formula; symmetry; case; functional; remark; result
wurtzite AlN; P63mc; vacancy–H complex (V(Al)–H(i)), charge -1, C1 but nearly Cs symmetry, local vibrational mode: the 2nd highest of 3, a bend or wag of H across its bond to N; r²SCAN; -; "KE(defect H)/KE(mode) 0.88; fraction of the mode's kinetic energy on one N atom 1.03 Å from the defect H atom 0.08; angle between the c axis and the displacement of the defect H atom 55 °"
polar Pca2_1 HfO2(001) slab between the (111) faces of two copper electrodes shorted together; -; tFE = 8 cation layers, Cu (fcc) strained to the FE, abrupt interfaces, single domain, P referenced to Fm-3m fluorite; PBEsol on r2SCAN+rVV10 geometries; "not checked against measurements; the electrode is strained by up to 5.3%"; Ez in the film (+z along the out-of-plane polarization) 3.3 MV/cm
O_i in a-In-Ga-Zn-O (In:Ga:Zn = 5:1:3); -; averaged across sites; r²SCAN; "a learned potential made the glass; not checked against measurements; it may sooner change its charge at most sites; a lower hop is often missed"; "lowest single-hop barrier (charge -2, the spare oxide ion moves on) 0.93 eV; lowest single-hop barrier (charge 0, the O-O bond passes to another pair of O) 1.03 eV"
reaction of F⁻ with the SiGe oxide cluster model Ge(OH)3-OSiH3 that breaks the Ge–O bond in aqueous solution; -; 1 additional explicit water molecule(s), etchant 1 mol/L, associative pathway; r2SCAN-D4/SMD//B3LYP-D4; "this method missed its lab check; the change with temperature is unreliable; with so few waters the barrier may be far off"; common logarithm of the transition-state theory (TST) rate per bond per second in 1 molar etchant at 80 °C 4.8
pristine Mo(110); -; "Cl atom (bonded to Si, and to Mo of the surface; one of 2 alike) of intact adsorbed SiCl2, coverage 0.89 × 10¹⁴ cm⁻²"; PBEsol ΔSCF on r2SCAN+rVV10 geometries; "not checked against measurements; at best metastable, as a reacted form is lower"; Cl 2p3/2 binding energy shift relative to Cl bonded to Si in gas-phase SiCl2 (work function of the adsorbate-free surface added) -2.46 eV
amorphous Ga-Zn oxide (Ga:Zn = 5:1); -; "Ga atom (bonded to 5 O; 3.57 Å from the defect) at two interstitial H from a split H2 (charge 0; as one H on metal and a hydroxyl; the metals nearest to either H are Ga at 1.6 Å, Ga at 2.4 Å, Ga at 2.5 Å, Zn at 2.8 Å and Ga at 3.0 Å)"; r²SCAN; "such values missed their lab check; a learned potential made the glass; the sign means little, as η is near 1"; "⁷¹Ga quadrupolar coupling constant C_Q 13.9 MHz; asymmetry parameter of the nuclear quadrupole interaction 0.92"
wurtzite ZnO; -; Cu–Ga complex (Cu(Zn)–Ga(Zn)), charge +1, spin 1/2, about C1 symmetry, nucleus: Cu with 4 O at 1.91 to 2.20 Å, part of the defect and with the most spin; HSE06; "transition-metal guests' couplings missed their lab check; much of the isotropic part may be the PAW potential's error; the orbital term is left out, and may be large"; A_iso(⁶³Cu) -240 MHz
OH-terminated m-HfO2(-111) (terminal OH: 2.3 nm⁻², bridging OH: 2.3 nm⁻²); -; "O atom (bonded to H and Si, and to Hf of the surface; donating an H bond to O) of intact adsorbed SiMe3(OH), coverage 0.76 × 10¹⁴ cm⁻²"; PBEsol ΔSCF on r2SCAN+rVV10 geometries; not checked against measurements; core-level O 1s binding-energy shift (relative to O bonded to H and Si in gaseous SiMe3(OH)) -1.03 eV